formula	space group	functional	lattice constant a [Å]	lattice constant b [Å]	lattice constant c [Å]	density [g/cm³]	mean distance to the nearest neighbour [Å]
CrSCl	Pmmn	rev-vdW-DF2	3.427	4.728	7.320	3.346	2.363